Calculated properties

[DFT (PBEsol)] (10-10) C1 Ti2 Tl1 surface (#194): surface energy = 1.93 J/m²
[r2SCAN, from the Fermi surface] Co5 Ga4 Mn1 (#166): mean plasma frequency = 3.45 eV
[r2SCAN meta-GGA] HoCo2Ge2 (I4/mmm), (001) surface (remark: on the Ho side of (001), next to Ge and Ho): barrier to splitting adsorbed H2 in r2SCAN = 0.48 eV, barrier to splitting gaseous H2 in r2SCAN = 0.32 eV, transition-state energy for splitting H2 in r2SCAN = 0.32 eV
[r2SCAN meta-GGA] Ho3ScO6 (R-3), (21-31) surface: adsorption energy of whole H2 in r2SCAN = -0.20 eV
[r2SCAN meta-GGA] Al16 Bi7 Nb1 Se32 (#79) (remark: the magnetic order is undecided): largest atomic moment = 1.37 μB, magnetisation = 0.02 T, lead of parallel spins over the best other order = 0.0 meV per magnetic atom
[r2SCANh] Ag24AsP7Se32 (Cm): net moment = 0.00 μB per atom
[r2SCAN meta-GGA] (311) Au13 Pd3 surface (#12): work function = 5.22 eV
[r2SCAN meta-GGA] C4 Hf5 O1 (#12): density = 12.83 g/cm³, energy above competing phases = 15 meV/atom, cohesive energy = 7.98 eV/atom, states at Fermi level = 0.22 per eV per atom
[r2SCAN meta-GGA] (110) Nb1 Sn1 surface (#62) (remark: perhaps lowered by a distortion): surface energy = 1.07 J/m²
[the study of adsorption in HSE06+D4 (starting from r2SCAN's structures)] (100) tetragonal SrHfO3 surface (#140): adsorption energy of NH3 by HSE06+D4 = -1.35 eV
[r2SCAN+D4] 2H-WS2 (P63/mmc): bulk modulus = 58 GPa [experimental value: bulk modulus 61 GPa]
[HSE06 hybrid DFT] NaCaAlF6 (P321): calculated band gap = 9.58 eV
[r2SCAN meta-GGA] Sc6SbS5 (C2/m), (10-1) surface: surface energy = 0.53 J/m²
[r2SCAN meta-GGA] Ag4 La3 Sn4 (#71): density = 7.87 g/cm³, energy above competing phases = -33 meV/atom, cohesive energy = 3.95 eV/atom, states at Fermi level = 0.25 per eV per atom
[r2SCAN+U] Nb18 O36 Os1 Ti5 (#143): density = 5.65 g/cm³, energy above competing phases = 91 meV/atom
[r2SCAN meta-GGA] (311) Au5 Ca1 surface (#216): surface energy = 0.90 J/m²
[r2SCAN+rVV10] PbUO4 (Pbcm): net moment = 0.00 μB per atom
[r2SCAN+rVV10] Ba4SnS5 (I4/m): calculated band gap = 1.95 eV
[r2SCAN meta-GGA] Nb2S (C2/m): energy of formation = -0.78 eV per atom
[r2SCANh] Mg16 Po1 S7 Se8 (#121), spin polarisation off: calculated band gap = 3.35 eV
[r2SCAN meta-GGA] NaCuTe2 (P4/nmm), (001) surface: surface energy = 0.20 J/m²
[the study of a defect (r2SCAN, against HSE06's band edges)] Ir3Si5 (P21/c), V on Ir's site: defect's formation energy in mid-gap, under the growth that favours it = 0.88 eV
[r2SCAN+U] La4Co3O9 (Pnma): density = 6.57 g/cm³, energy above competing phases = 20 meV/atom
[r2SCAN+rVV10] Br3 Ca1 K1 (#62): shear modulus = 10 GPa, Young's modulus = 27 GPa